Ga6As3PSb2 in #1 by PBEsol → mixing enthalpy with respect to Imm2 Ga3As2Sb and Imm2 Ga3P2Sb 1.513 meV atom⁻¹